DFT results

r2SCAN meta-GGA predicts that an O atom (bonded to 3 In; 3.40 Å from the defect) at an O vacancy (charge 0; the missing O was bonded to 1 In and 2 Ga; nearest metals Ga at 1.5 Å, In at 1.5 Å, Ga at 2.5 Å, Ga at 3.3 Å and In at 3.4 Å) in amorphous indium-gallium oxide (1:2 In:Ga) (remark: not checked against measurements; a learned potential made the glass; with the core hole its sign may differ) has an initial-state O 1s binding-energy shift (relative to its element's mean in the defect-free film) of -0.75 eV and an initial-state O 1s binding-energy shift (relative to the same atom without the defect) of -0.23 eV.
r²SCAN+rVV10 predicts that the reaction Al(OiPr)* + 2 F* → AlF2(OiPr)(g) at the added Al atom (originally bonded to 5 F) on alpha-AlF3 (01-12) slab with one surplus AlF3 formula unit on the surface (1.92 nm² surface cell) (remark: not checked against measurements) has a desorption energy of the etch product of 4.13 eV.